Calculated properties

With DD-PBE0 on HSE06 geometries, we obtain for S on Si's site next to interstitial F in diamond cubic Si (Fd-3m) (charge 0, spin 1/2, about Cs symmetry, nucleus: Si with 1 F at 1.62 Å and 3 Si at 2.32 to 2.33 Å, 4.42 Å from the atom with the most spin) (remark: probably depends on the cell's size; sensitive to the k-mesh) a Voronoi spin population of the atom of 0.021 electrons. With HSE06 on r2SCAN geometries, we obtain for an O atom (bonded to 1 Ga and 2 Zn; 3.01 Å from the defect) at an O vacancy (charge 0; the missing O was bonded to 1 Ga and 2 Zn; nearest metals Zn at 1.6 Å, Zn at 1.6 Å, Ga at 1.6 Å, Zn at 3.2 Å and Zn at 3.4 Å) in a-Ga-Zn-O (cation ratio Ga:Zn = 1:5) (remark: such values missed their lab check; a learned potential made the glass; the sign means little, as η is near 1) a ¹⁷O C_Q of 4.64 MHz.